Formula, Space group, Case, Method, Electronic DOS in a window of about ±0.2 eV centered on the Fermi energy [states/eV per atom], Spin polarization around the Fermi energy [%], Maximum spin magnetic moment on a single atom [μB]
MnAg3Se4, I-42m, "(100) surface, 8.8 Å film", PBEsol, 0.349, 61.65, 3.166